First-principles data

With DFT-HSE06, we obtain for rhombohedral Ba<sub>2</sub>BiSbO<sub>6</sub> a theoretical least direct gap of 3.98 eV.
Calculations on a neutral N vacancy (V<sub>N</sub>) in baddeleyite-type niobium oxynitride (space group P2<sub>1</sub>/c) with DFT-r2SCAN yield a change of the net moment by a vacancy of 0.00 μB.